Within r²SCAN, a Zn atom (bonded to 4 O at 1.95 to 2.04 Å) in amorphous gallium zinc oxide with an atomic Ga:Zn ratio of 1:5 (non-defective cell, melt-quench realization 5) (remark: such values missed their lab check; a learned potential made the glass) is found to have a quadrupole coupling C_Q of ⁶⁷Zn of -16.5 MHz and a field-gradient asymmetry η of 0.76.

Within LAK on r2SCAN geometries, a Zn atom (neighbours O at 1.94, 2.03, 2.04 and 2.47 Å; H at 1.60 Å; nearest metal Zn at 2.92 Å; 1.6 Å from the defect) at interstitial H (charge -1; as H on metal; nearest metals Zn at 1.6 Å, Zn at 2.0 Å, Zn at 2.4 Å, Ga at 2.5 Å and Ga at 2.9 Å) in amorphous gallium zinc oxide with an atomic Ga:Zn ratio of 1:2 (remark: such values missed their lab check; a learned potential made the glass; usually not the lowest form at this charge; includes a lasting rearrangement of the glass) is found to have a quadrupole coupling C_Q of ⁶⁷Zn of 25.0 MHz and a field-gradient asymmetry η of 0.73.

A Zn atom (bonded to 4 O; to 5 O without the defect; 3.66 Å from the defect) at an O vacancy (charge +2; the missing O was bonded to 2 In and 2 Zn; nearest metals In at 2.2 Å, Zn at 2.2 Å, In at 2.4 Å, Zn at 2.5 Å and Zn at 3.2 Å) in amorphous indium zinc oxide with an atomic In:Zn ratio of 1:5 was studied in HSE06 on r2SCAN geometries (remark: such values missed their lab check; a learned potential made the glass; the structure isn't a minimum in HSE06), where its quadrupole coupling C_Q of ⁶⁷Zn equals 22.0 MHz.

Within r²SCAN, a Zn atom (bonded to 4 O; to 5 O without the defect; 3.26 Å from the defect) at interstitial H (charge +1; as a hydroxyl; nearest metals Zn at 2.3 Å, Zn at 2.5 Å, Zn at 2.5 Å, In at 2.6 Å and Zn at 2.7 Å) in amorphous indium zinc oxide with an atomic In:Zn ratio of 1:2 (remark: such values missed their lab check; a learned potential made the glass) is found to have a quadrupole coupling C_Q of ⁶⁷Zn of 22.1 MHz and a field-gradient asymmetry η of 0.20.

A Zn atom (bonded to 4 O; 3.39 Å from the defect) at interstitial H (charge -1; as H on metal; nearest metals In at 1.8 Å, Zn at 2.4 Å, Zn at 2.5 Å, In at 2.8 Å and Zn at 3.0 Å) in amorphous indium gallium zinc oxide with an atomic ratio of In:Ga:Zn = 2:1:3 was studied in LAK on r2SCAN geometries (remark: such values missed their lab check; a learned potential made the glass; usually not the lowest form at this charge), where its quadrupole coupling C_Q of ⁶⁷Zn equals -28.7 MHz.

Within r²SCAN, a Zn atom (neighbours O at 1.89, 1.98, 2.01 and 2.48 Å; nearest metal Ga at 2.90 Å; 3.95 Å from the defect) at interstitial H (charge +1; as a hydroxyl; nearest metals Ga at 2.4 Å, Zn at 2.6 Å, Zn at 2.6 Å, Ga at 2.8 Å and Zn at 3.1 Å) in amorphous indium gallium zinc oxide with an atomic ratio of In:Ga:Zn = 1:3:6 (remark: such values missed their lab check; a learned potential made the glass) is found to have a quadrupole coupling C_Q of ⁶⁷Zn of 39.7 MHz and a field-gradient asymmetry η of 0.61.